According to r²SCAN, Sc2La2Ge2O (space group I4/mmm) has a La 5d PDOS per atom integrated over occupied states of 2.1, a centroid of the occupied La 5d PDOS (EF = 0) of -2.01 eV, a La 4f PDOS per atom integrated over occupied states of 0.1, a centroid of the occupied La 4f PDOS (EF = 0) of -1.51 eV, a Sc 3d PDOS per atom integrated over occupied states of 1.6 and a centroid of the occupied Sc 3d PDOS (EF = 0) of -2.91 eV.
At the r²SCAN level, CoSc3Si2 (space group Pnma) shows a Sc 3d PDOS per atom integrated over occupied states of 1.9, a centroid of the occupied Sc 3d PDOS (EF = 0) of -1.90 eV, a Co 3d PDOS per atom integrated over occupied states of 7.9, a centroid of the occupied Co 3d PDOS (EF = 0) of -1.94 eV, a Si 3p PDOS per atom integrated over occupied states of 3.4 and a centroid of the occupied Si 3p PDOS (EF = 0) of -2.63 eV.
According to r²SCAN, PtLu (space group Pnma) has a Lu 5d PDOS per atom integrated over occupied states of 2.0, a centroid of the occupied Lu 5d PDOS (EF = 0) of -3.04 eV, a Lu 4f PDOS per atom integrated over occupied states of 14, a centroid of the occupied Lu 4f PDOS (EF = 0) of -4.88 eV, a Pt 5d PDOS per atom integrated over occupied states of 9.0 and a centroid of the occupied Pt 5d PDOS (EF = 0) of -3.56 eV.
According to r²SCAN, ZnNi4U (space group F-43m) has a Zn 3d PDOS per atom integrated over occupied states of 9.9 and a centroid of the occupied Zn 3d PDOS (EF = 0) of -7.53 eV.
At the r2SCAN+rVV10 level, C15H15Cl2N5OPd (space group P-1) shows a N 2p PDOS per atom integrated over occupied states of 3.4, a mean energy of the filled nitrogen 2p states measured from the valence band edge of -4.52 eV, a H 1s PDOS per atom integrated over occupied states of 0.6, a mean energy of the filled hydrogen 1s states measured from the valence band edge of -5.67 eV, a Cl 3p PDOS per atom integrated over occupied states of 5.5 and a mean energy of the filled chlorine 3p states measured from the valence band edge of -1.59 eV.
At the r²SCAN level, β-NiLaSb3 shows a La 5d PDOS per atom integrated over occupied states of 2.2, a centroid of the occupied La 5d PDOS (EF = 0) of -2.71 eV, a La 4f PDOS per atom integrated over occupied states of 0.2, a centroid of the occupied La 4f PDOS (EF = 0) of -1.57 eV, a Ni 3d PDOS per atom integrated over occupied states of 8.9 and a centroid of the occupied Ni 3d PDOS (EF = 0) of -2.16 eV.
At the r2SCAN+rVV10 level, C2H10N2Nd2O16S4 (space group P-1) shows a N 2p PDOS per atom integrated over occupied states of 3.9, a mean energy of the filled nitrogen 2p states measured from the valence band edge of -6.61 eV, a H 1s PDOS per atom integrated over occupied states of 0.5, a mean energy of the filled hydrogen 1s states measured from the valence band edge of -5.61 eV, a Nd 5d PDOS per atom integrated over occupied states of 1.1 and a mean energy of the filled neodymium 5d states measured from the valence band edge of -3.81 eV.
According to r²SCAN, CsTlZnF6 (space group Imma) has a Zn 3d PDOS per atom integrated over occupied states of 9.9, a mean energy of the filled zinc 3d states measured from the valence band edge of -3.19 eV, a F 2p PDOS per atom integrated over occupied states of 5.7 and a mean energy of the filled fluorine 2p states measured from the valence band edge of -3.02 eV.
According to r2SCAN+rVV10, HfSc2Na2Se6 (space group C2/m) has a Sc 3d PDOS per atom integrated over occupied states of 1.6, a Hf 5d PDOS per atom integrated over occupied states of 2.6, a Se 4p PDOS per atom integrated over occupied states of 4.8 and a mean energy of the filled selenium 4p states measured from the valence band edge of -2.27 eV.
At the r²SCAN level, V2PuNa3Se6 (space group C2/m) shows a Pu 6d PDOS per atom integrated over occupied states of 2.4, a Pu 5f PDOS per atom integrated over occupied states of 5.2, a mean energy of the filled plutonium 5f states measured from the valence band edge of -1.44 eV, a V 3d PDOS per atom integrated over occupied states of 3.7, a mean energy of the filled vanadium 3d states measured from the valence band edge of -1.33 eV and a Se 4p PDOS per atom integrated over occupied states of 4.8.
At the r²SCAN level, Ra4ScWReO12 (space group R3m) shows an O 2p PDOS per atom integrated over occupied states of 5.0 and a mean energy of the filled oxygen 2p states measured from the valence band edge of -1.99 eV.
According to r²SCAN, Ir4LaGe2 (space group P42/mnm) has a Ge 4s PDOS per atom integrated over occupied states of 1.3, a centroid of the occupied Ge 4s PDOS (EF = 0) of -9.96 eV, a Ge 4p PDOS per atom integrated over occupied states of 2.8 and a centroid of the occupied Ge 4p PDOS (EF = 0) of -4.44 eV.